Crystal & Symmetry & Functional & Remark & ΔE$_{f}$ [eV atom⁻¹] \\
\hline
In$_{3}$AlP$_{3}$Sb & #38 & PET-OMat-S (machine-learned potential) & - & -0.01 \\
Sb$_{2}$GeO$_{5}$ & #44 & vdW-DF2 & doubtful: it includes the strain energy of another functional's geometry & -0.98 \\